With ωB97X-D3(BJ), we obtain for gaseous RuCpEt(CO)2⁻ (doublet, anion of: dicarbonyl(cyclopentadienyl)(ethyl)ruthenium) a vibrational zero-point energy of 4.479 eV. With r²SCAN on HSE06 geometries, we obtain for a nearest-neighbor C(i)–Sb(Si) pair in diamond cubic Si (charge 0, spin 1/2, about Cs symmetry, nucleus: Si with 4 Si at 2.34 to 2.36 Å, 5.69 Å from the atom with the most spin, mean of 2 alike) (remark: the isotropic part lacks core polarization) a Si-29 contact hyperfine constant of -13.1 MHz and an axial spin-dipolar term b of the ²⁹Si A-tensor (A∥ = a_iso + 2b) of -0.99 MHz.